KCuS (001) surface (#62), d_slab = 9.3 Å by hybrid DFT (HSE06) -> average nearest-neighbor distance 2.441 Å, z_max − z_min of the slab's atomic positions 8.325 Å, shortest interatomic distance 2.125 Å
Co8Sn (100) surface (#139), d_slab = 11.3 Å by DFT (r2SCAN) -> average nearest-neighbor distance 2.372 Å, z_max − z_min of the slab's atomic positions 9.911 Å, shortest interatomic distance 2.266 Å
MgRhSb (110) surface (#216), d_slab = 6.6 Å by DFT (r2SCAN) -> average nearest-neighbor distance 2.608 Å, z_max − z_min of the slab's atomic positions 4.357 Å, shortest interatomic distance 2.560 Å
Co2Cu5 (001) surface (#12), d_slab = 7.6 Å by DFT (r2SCAN) -> average nearest-neighbor distance 2.451 Å, z_max − z_min of the slab's atomic positions 6.377 Å, shortest interatomic distance 2.432 Å
Sc4SnBiN2 (11-20) surface (#187), d_slab = 5.0 Å by DFT (r2SCAN) -> average nearest-neighbor distance 2.331 Å, z_max − z_min of the slab's atomic positions 4.365 Å, shortest interatomic distance 2.047 Å
Ba2CdAsBi (110) surface (#36), d_slab = 9.1 Å by hybrid DFT (HSE06) -> average nearest-neighbor distance 2.894 Å, z_max − z_min of the slab's atomic positions 8.847 Å, shortest interatomic distance 2.643 Å
Sc2S2Se (100) surface (#71), d_slab = 14.9 Å by hybrid DFT (HSE06) -> average nearest-neighbor distance 2.502 Å, z_max − z_min of the slab's atomic positions 13.43 Å, shortest interatomic distance 2.362 Å
UBi2O6 (11-20) surface (#164), d_slab = 7.7 Å by hybrid DFT (HSE06) -> average nearest-neighbor distance 2.089 Å, z_max − z_min of the slab's atomic positions 6.008 Å, shortest interatomic distance 1.826 Å